* Hf0.5Zr0.5O2 in the tetragonal P42/nmc phase with 25% germanium substitution on the cation sublattice, relaxed lattice parameters and positions (zero stress), one Hf12Zr12Ge8O64 SQS, no configurational averaging: r²SCAN+rVV10 (remark: the tetragonal cell is distorted, and is tetragonal only on average) mass density 7.661 g/cm3
* cubic CoSi (cobalt monosilicide) (P2_13), randomly distributed Co vacancies, Co-site fraction 12%, overall site fraction 6.2/100: DFT (PBEsol) ρ 6.38 g/cm3, relative volume difference from the pristine crystal with the same number of sites (uncertain by 0.5 percentage points or more) -1.7 %